{"formula": "GaSiO₃", "sg": "P-31m, No. 162", "xc": "r²SCAN", "formation energy from the elements [eV atom⁻¹]": -2.46}
{"formula": "TlAu₅(10-10) surface", "sg": "P6/mmm, No. 191", "xc": "r²SCAN", "γ_surf [J/m^2]": 0.71}